First-principles data

With DFT-PBEsol, we obtain for Au2ScZr (P4mm, No. 99) a theoretical energy gap of 0.00 eV.